{"formula": "adsorbate-free Ge-terminated Si(001) surface with 2×1 periodicity", "case": "reaction P (adatom) + Ge (top layer) → P (top layer) + Ge (adatom) (an adatom's exchange into the top layer), lateral cell area of 2.36 nm²", "xc": "transition-state theory on HSE06-D3(BJ)//r²SCAN+rVV10", "remark": "not checked against measurements; its electronic state is in doubt", "log10 of k in 1/s for the activated step at a temperature of 400 °C": 7.7, "log10 of k in 1/s for the activated step at a temperature of 600 °C": 8.9, "log10 of k in 1/s for the activated step at a temperature of 800 °C": 9.6, "log10 of k in 1/s for the activated step at a temperature of 1000 °C": 10.2}
{"formula": "the reaction SiH3OCH3* → CH3O* + SiH3* on Si-terminated TaSi2(10-12)", "xc": "harmonic transition-state theory on rev-vdW-DF2", "remark": "this method missed its lab check on barriers", "log10 of the rate constant of the forward reaction in s⁻¹ at 200 °C": 10.9, "log10 of the rate constant of the forward reaction in s⁻¹ at 300 °C": 11.1, "log10 of the rate constant of the forward reaction in s⁻¹ at 400 °C": 11.3, "log10 of the reverse rate constant in s⁻¹ at 300 °C, per site at unit coverages": 8.1, "log₁₀ of the surface reaction probability per collision from the gas phase at 300 °C": 0.0}
{"formula": "bare monoclinic ZrO2(-111)", "case": "surface O atom (bonded to 2 Zr, and to Zr of the adsorbate; 0.1 Å above the adsorbate-free surface's top heavy atom) beside reacted Zr(NMe2)4 (split into C6H18N3Zr (on O and Zr) and C2H6N (on Zr)), coverage 0.75 per nm²", "xc": "PBEsol ΔSCF on r²SCAN+rVV10 geometries", "remark": "its lab check passed, but had no case like this; other products may be lower", "O 1s core-level binding energy (CLBE, from the surface's pre-adsorption vacuum level, aligned to one measured peak) [eV]": 535.18, "O 1s BE shift from the substrate signal [eV]": -0.16}
{"formula": "cyclo[CH(SiCl2)CHCHCHCH] adsorbed on Sc/Si-terminated ScSi(010) (axes c < a < b)", "xc": "optB88-vdW//rev-vdW-DF2", "remark": "the same calculation in rev-vdW-DF2 missed its lab check; the program warned about an electronic state", "formation energy w.r.t. HCl(g) + SiH4(g) + CH4(g) + H2(g) [eV]": 1.54}
{"formula": "H diffusion toward the bulk at the Ir(111) surface", "case": "H coverage 15.5 nm⁻² (9 per cell), least strongly bound atom, lowest-energy subsurface site at depth ≤ 2.15 Å → lowest-energy site at depth 2.15–4.3 Å, others stay on the surface", "xc": "RPBE on rescaled rev-vdW-DF2 geometries", "remark": "not checked against measurements", "overall energy barrier without zero-point correction [eV]": 0.53}
{"formula": "vapor-phase SeBr(NH2) splitting into neutral SeBr and NH2 fragments", "xc": "PBE0-D3(BJ)//ωB97X-D3(BJ)", "remark": "not checked against measurements", "dissociation energy at 0 K [eV]": 2.51}
{"formula": "SiH3(NMe2) adsorbed on amorphous HfO2 with 6.7 OH per nm²", "case": "undissociated, 0.84 molecules/nm²", "xc": "ωB97M-V//r²SCAN+rVV10", "remark": "not checked against measurements; one small patch, and a learned potential made the glass", "adsorption energy E_ads (negative = exothermic) [eV]": -1.17}
{"formula": "HCHO* dissociation to CH2* + O* on the NiAl(110) surface exposing both Al and Ni", "xc": "r²SCAN+rVV10//rev-vdW-DF2", "remark": "not checked against measurements", "reaction energy relative to isolated adsorbed species, without coadsorbate interactions [eV]": -0.58}
{"formula": "Si–C bond cleavage by aqueous HF2⁻ in the low-k organosilicate cluster model Si(CH3)2(OH)-CH3", "case": "3 further explicit waters, etchant at 1 mol/L, an alternative to the lowest path found, dissociative path", "xc": "ωB97M-V/C-PCM//B3LYP-D4", "remark": "this method missed its lab check; rough, as a constrained structure stands in for a saddle", "Gibbs free energy of activation ΔG‡ at 25 °C for the greatest climb from the reactants or any previously reached minimum [kJ mol⁻¹]": 190.8}
{"formula": "an extra H atom in amorphous MoN", "case": "mean over cells", "xc": "r²SCAN on a learned potential's geometries", "remark": "an unconverged hop may be higher; a learned potential made the glass", "mean hop length along the easiest endless path [Å]": 1.7}
{"formula": "bcc vanadium", "case": "monocrystalline with (001) top facet, current flow along [100], zero surface specularity", "xc": "r²SCAN + a Boltzmann size-effect model", "remark": "not checked against measurements; the mean free path is too short for Boltzmann transport to be reliable", "ρ(295 K) of a square wire, w = h = 5 nm [micro-ohm cm]": 37.1, "ρ(295 K) of a square wire, w = h = 10 nm [micro-ohm cm]": 33.1, "ρ(295 K) of a square wire, w = h = 20 nm [micro-ohm cm]": 31.2}
{"formula": "Rh(CO)4 + H2O abstraction channel of the gas-phase RhH(CO)4 + OH reaction", "xc": "PW6B95-D3(BJ)//ωB97X-D3(BJ)", "remark": "the same calculation in ωB97M-V missed its lab check on transition metals' reaction enthalpies", "molar reaction enthalpy Δ_rH at T = 298 K [kJ mol⁻¹]": -213.6}